When a regular Si-O bond near the interface of HfO2 on Si(001) (0.4 Å into the Si from interface 1, the upper (001) face of Si against HfO2, total charge 0, reaction: among the atoms of Si-O + HF, a step that breaks Si-O, Hf-O, O-Hf, O-H, Hf-F, Hf-O, O-Hf, Hf-O and Hf-F and forms Si-F, O-H, O-Hf, O-Hf, Hf-O, Hf-O and O-Hf) is calculated with HISS (remark: one path at one site in one model; a more direct path may be much lower; may include a change elsewhere in the stack; not checked against measurements), the forward activation energy is 2.87 eV and the barrier height for the reverse reaction is 0.37 eV.
When an intact Si–O bond near the interface between SiO₂ and Si(001) (0.7 Å into the amorphous SiO2 from interface 1, total charge 0, reaction: Si-O + NH3 → Si-NH2 + H-O) is calculated with DFT-HSE06 (remark: one path at one site in one model; the bonds that change differ from those named; not checked against measurements), the forward activation energy is 2.45 eV, the barrier height for the reverse reaction is 0.74 eV and the total-energy change from initial to final state is 1.72 eV.